Simulation summary

When nickel tin germanide (Ni8SnGe) (C2/m, #12) is calculated with MACE-MPA-0 (machine-learned potential), the VRH shear modulus G is 45.81 GPa, the Young's modulus (Voigt–Reuss–Hill average) is 123.7 GPa, the polycrystalline Poisson's ratio ν (Hill average) is 0.351, the polycrystalline longitudinal sound velocity is 4.912 km s⁻¹, the aggregate shear-wave velocity V_S is 2.356 km s⁻¹ and the Debye temperature from elastic wave velocities is 332.9 K.
When In3Al3As2N3Sb (Cm, #8) is calculated with PET-OMAD-S (machine-learned potential), the VRH shear modulus G is 34.76 GPa, the Young's modulus (Voigt–Reuss–Hill average) is 92.04 GPa, the maximum zone-centre vibrational frequency of the computational cell is 684.7 cm⁻¹, the polycrystalline Poisson's ratio ν (Hill average) is 0.324, the polycrystalline longitudinal sound velocity is 4.987 km s⁻¹ and the aggregate shear-wave velocity V_S is 2.546 km s⁻¹.
When intermetallic AgAl7 (Cmmm, #65) is calculated with PET-OMAD-S (machine-learned potential), the VRH shear modulus G is 30.12 GPa, the Young's modulus (Voigt–Reuss–Hill average) is 80.37 GPa, the polycrystalline Poisson's ratio ν (Hill average) is 0.334, the polycrystalline longitudinal sound velocity is 5.660 km s⁻¹, the aggregate shear-wave velocity V_S is 2.826 km s⁻¹ and the Debye temperature from elastic wave velocities is 372.1 K.
We ran r2SCAN on strontium magnesium phosphide (SrMg2P2) (P-3m1, #164) and found that its VRH shear modulus G is 45.20 GPa, its Young's modulus (Voigt–Reuss–Hill average) is 107.9 GPa, its single-crystal elastic constant C11 is 119.3 GPa, its single-crystal elastic constant C12 is 34.12 GPa and its single-crystal elastic constant C13 is 28.37 GPa.
We ran PET-OMat-S (machine-learned potential) on TiSiC2 (R3m, #160) and found that its VRH shear modulus G is 66.55 GPa, its Young's modulus (Voigt–Reuss–Hill average) is 176.8 GPa, its single-crystal elastic constant C11 is 315.5 GPa, its single-crystal elastic constant C12 is 99.17 GPa, its single-crystal elastic constant C13 is 92.91 GPa and its single-crystal elastic constant C33 is 347.7 GPa.
When BaCa5Si2O2 (Imm2, #44) is calculated with r2SCAN, the VRH shear modulus G is 33.33 GPa, the Young's modulus (Voigt–Reuss–Hill average) is 83.74 GPa, the maximum zone-centre vibrational frequency of the computational cell is 401.3 cm⁻¹, the excess enthalpy over a mechanical mixture of Imma Ca3SiO and Imma Ba3SiO is 66.67 meV/atom, the polycrystalline Poisson's ratio ν (Hill average) is 0.256 and the polycrystalline longitudinal sound velocity is 5.712 km s⁻¹.
When CsSrH2F (P4/mmm, #123) is calculated with PBEsol, the VRH shear modulus G is 17.57 GPa, the Young's modulus (Voigt–Reuss–Hill average) is 43.23 GPa, the single-crystal elastic constant C11 is 48.90 GPa, the single-crystal elastic constant C12 is 5.78 GPa and the single-crystal elastic constant C13 is 12.22 GPa.
When calcium copper gallium germanide (CaCu2GaGe) (I4mm, #107) is calculated with PET-OMat-S (machine-learned potential), the VRH shear modulus G is 24.41 GPa, the Young's modulus (Voigt–Reuss–Hill average) is 65.83 GPa, the single-crystal elastic constant C11 is 124.5 GPa, the single-crystal elastic constant C12 is 24.09 GPa, the single-crystal elastic constant C13 is 62.27 GPa and the single-crystal elastic constant C33 is 109.8 GPa.